Simulation summary

RhNiP (F-43m) was studied in DFT (PBEsol), where its Debye temperature from elastic constants equals 407.5 K.
Si2GeGa (Cm) was studied in r2SCAN meta-GGA, where its avg. NN distance at the Ga site (8 neighbors) equals 2.872 Å.